When the point defect V<sub>O</sub> in SrTeO<sub>4</sub> [Pbcn] (site 8d at 0.21 0.33 0.13) is calculated with r2SCAN with HSE06 band edges (remark: further charges may be stable), the transition level above valence band (+2/+1) is 1.48 eV, the transition level below conduction band (+2/+1) is 2.84 eV, the transition level above valence band (+1/0) is 1.70 eV and the transition level below conduction band (+1/0) is 2.62 eV.
When interstitial O in zircon-type LuVO4 [I41/amd] is calculated with r2SCAN with HSE06 band edges, the transition level above valence band (+2/+1) is 0.08 eV, the transition level below conduction band (+2/+1) is 4.40 eV, the transition level above valence band (+1/0) is 1.07 eV, the transition level below conduction band (+1/0) is 3.40 eV, the transition level above valence band (0/-2) is 3.19 eV and the transition level below conduction band (0/-2) is 1.29 eV.